DFT results

bare TiN(100), surface Ti atom (bonded to 5 N, and to F of the adsorbate; 0.1 Å above the adsorbate-free surface's top heavy atom; one of 2 alike) beside reacted F2 (split into 2 × F (on Ti)), coverage 0.86 per nm² by r2SCAN on r2SCAN+rVV10 geometries (remark: other products may be lower) → Bader charge of Ti (ground state) 2.04 e, Bader charge of Ti (with the core hole, counting its charge) 1.69 e
bare C54-TiSi2(001), surface Ti atom (bonded to H and 8 Si; level with the adsorbate-free surface's top heavy atom) beside adsorbed atomic H, coverage 0.64 per nm² by r2SCAN on r2SCAN+rVV10 geometries (remark: the thin slab distorts; the surface is metastable, as it has a lower form) → Bader charge of Ti (ground state) 1.25 e, Bader charge of Ti (with the core hole, counting its charge) 0.85 e